The point defect Tc(Zr) in monoclinic ZrO2 (P2_1/c, no. 14) (charge +2, spin 1/2, about C1 symmetry, nucleus: Tc with 7 O at 1.81 to 2.34 Å, part of the defect and with the most spin) was studied in hybrid DFT (HSE06) (remark: transition-metal guests' couplings missed their lab check; the orbital term is left out, and may be large), where its technetium-99 anisotropic hyperfine coupling b (A∥ = a + 2b) equals 136 MHz.